Task: estimate the DFT (r2SCAN) result for Y3Ba5Se8 (#166).
Answer: net moment 0.00 μB per atom

Q: What does DFT (r2SCAN) give for Ca3ScAl8 (P-4m2)?
A: The net moment is 0.00 μB per atom.

Q: What does hybrid DFT (HSE06) give for MnSiO3 (C2/c)?
A: The net moment is 0.00 μB per atom.

Q: What does DFT (r2SCAN) give for Hf2Fe3Si (P63/mmc)?
A: The net moment is 0.74 μB per atom.